{"compound": "hydroxylated α-cristobalite SiO2(101) (single silanols, 4.9 OH/nm²)", "system": "band of the O-H stretch of OH bonded to Hf and Si (one mode per cell) at the reacting site after the step O-HfCl3* + MeNH2 → O-HfCl2(NHMe)* + HCl (earlier: HfCl4 binds at O-H and loses Cl as HCl), in-plane cell area of 1.6 nm²", "method": "PBEsol", "remark": "another conformer than in r2SCAN+rVV10; the product may have lower forms", "average interatomic distance in the bonds that stretch [Å]": 0.984}